[HSE06] Si dangling bond (backed by two O and one Si) with added H near the interface of SiO2 on Si(001) (model 2), 0.9 Å into the amorphous SiO2 from interface 1 (remark: one site in one model; the defect moves or rebonds away from this site; a lower structure may be missing; this method missed its lab check): binding energy referenced to interstitial hydrogen 7.0 Å inside the silicon (positive when bound, Fermi level at the silicon valence band edge) = 0.55 eV, binding energy relative to interstitial H at a depth of 7.0 Å in the Si (positive if bound) with the Fermi level at Si midgap = 1.68 eV, binding energy relative to interstitial H at a depth of 7.0 Å in the Si (positive if bound) with the Fermi level at the Si conduction band minimum = 2.08 eV